Simulation summary

| formula | symmetry | case | method | remark | mean Fermi velocity [×10⁵ m/s] |
|---|---|---|---|---|---|
| Ta5Ge3B | P63/mcm | r2SCAN structure | r2SCAN + SOC | - | 3.98 |
| YCu2Ge2 | I4/mmm | r2SCAN structure | DFT-PBEsol | - | 8.14 |
| orthorhombic LaNi | #63 | r2SCAN structure, axes a < c < b | LAK | - | 4.87 |
| rhombohedral Ni3AuSi6 | #166 | r2SCAN structure | LAK | - | 10.1 |
| orthorhombic CaNiIn2 | #63 | r2SCAN structure, axes a < c < b | LAK | - | 6.57 |
| orthorhombic LaNiIn4 | #63 | r2SCAN structure, axes a < c < b | DFT-PBEsol | - | 6.22 |
| SrAu3Al2 | Pnma | r2SCAN structure, axes b < c < a | LAK | - | 5.28 |
| orthorhombic Y2Al | #62 | r2SCAN structure, axes b < a < c | r2SCAN + SOC | - | 2.80 |
| Ca6Cu2Sn7 | C2/m | r2SCAN structure, axes b < c < a | r2SCAN + SOC | - | 7.32 |
| D0c Pt3Al | - | r2SCAN structure | DFT-PBEsol | the lattice has imaginary phonons at 295 K in one or more functionals | 4.66 |
| LiLuSn | P63mc | r2SCAN structure | DFT (r2SCAN) | - | 4.73 |
| TiPt8 | I4/mmm | r2SCAN structure | DFT-PBEsol | - | 5.15 |
| A15 Nb3Sb | - | r2SCAN structure | DFT (r2SCAN) | - | 3.68 |
| La2Ni2In | P4/mbm | r2SCAN structure | hybrid DFT (HSE06) | - | 4.96 |
| orthorhombic La3Sn4 | #63 | r2SCAN structure, axes a < b < c | hybrid DFT (HSE06) | - | 5.11 |
| monoclinic Pt5Se4 | #14 | r2SCAN structure, axes b < a < c | r2SCAN + SOC | - | 4.52 |
| monoclinic SrPt2As2 | #14 | r2SCAN structure, axes b < c < a | DFT-PBEsol | - | 3.78 |
| tetragonal Ta5Ge3 | #140 | r2SCAN structure | r2SCAN + SOC | - | 3.06 |
| CrB-type YSi | #63 | r2SCAN structure, axes c < a < b | r2SCAN + SOC | - | 5.19 |
| TaGe2 | P6222 | r2SCAN structure | LAK | - | 5.37 |
| NiAs-type PdSb | - | r2SCAN structure | DFT-PBEsol | - | 9.36 |
| orthorhombic ZrCuGe | #62 | r2SCAN structure, axes b < a < c | LAK | - | 4.12 |
| cubic La3Te4 | #220 | r2SCAN structure | hybrid DFT (HSE06) | without dispersion, so weakly bound layers or chains may lie too far apart | 3.17 |
| monoclinic Pd13Ga5 | #12 | r2SCAN structure, axes b < c < a | LAK | - | 6.32 |
| cubic La4RuCd | #216 | r2SCAN structure | DFT (r2SCAN) | - | 1.64 |
| h-ZrRuAs | - | r2SCAN structure | DFT (r2SCAN) | - | 2.66 |
| orthorhombic CaPdSn2 | #63 | r2SCAN structure, axes a < c < b | LAK | - | 8.37 |
| cubic MgCu4In | #216 | r2SCAN structure | LAK | - | 8.26 |
| Lu2Ni12As7 | P-6 | r2SCAN structure | DFT-PBEsol | - | 1.99 |
| tetragonal LaNiAsO | #129 | r2SCAN structure | DFT (r2SCAN) | - | 5.16 |
| TaSn2 | Fddd | r2SCAN structure, axes a < b < c | DFT (r2SCAN) | - | 5.00 |
| LiPd | P-6m2 | r2SCAN structure | DFT-PBEsol | - | 8.59 |